DFT results

Task: estimate the DFT (LDA) result for a sheet of ZrSeTe (P3m1) (3 layers).
Answer: energy of cleavage 0.26 J/m²